Calculated properties

[r²SCAN+rVV10] C₈H₁₂CoN₂O₄S (space group Pmc2₁, #26): net magnetization = 0.11 μB/atom
[r2SCAN] AgCe₃SiS₇ (space group P6₃, #173): net magnetization = 0.00 μB/atom
[r²SCAN+U] Ruddlesden-Popper Fe₂Sr₃O₇: net magnetization = 0.67 μB/atom
[r²SCAN+U] MnAg₂F₈ (space group C2/m, #12): net magnetization = 0.00 μB/atom
[r²SCAN+U] Ti2V4O9 (space group P-3c1): net magnetization = 0.00 μB/atom
[r2SCAN] Li8TaO6 (space group P-1): net magnetization = 0.00 μB/atom
[r²SCAN+U] Fe₃BO₆ (space group Pnma, #62): net magnetization = 0.00 μB/atom
[r2SCAN] Sc₂Ba₃O₇ (space group I4/mmm, #139): net magnetization = 0.17 μB/atom
[r²SCAN+U] barium manganese tantalate (space group P3̄m1, #164): net magnetization = 0.00 μB/atom
[r2SCAN] double perovskite IrCeSr₂O₆: net magnetization = 0.10 μB/atom
[r²SCAN+U] LiVO2 (space group C2/m): net magnetization = 0.00 μB/atom
[r²SCAN+rVV10] EuLiPSe₄ (space group Ama2, #40): net magnetization = 0.00 μB/atom
[r²SCAN+U] CoK₄O₄ (space group P4₂/nmc, #137): net magnetization = 0.00 μB/atom
[r²SCAN+U] V₂Mn₂BaO₈ (space group I4₁/acd, #142): net magnetization = 0.00 μB/atom
[r2SCAN] IrZnSr₂O₆ (space group I4/m, #87): net magnetization = 0.00 μB/atom
[r²SCAN+U] BaMoO3 (space group C2221): net magnetization = 0.00 μB/atom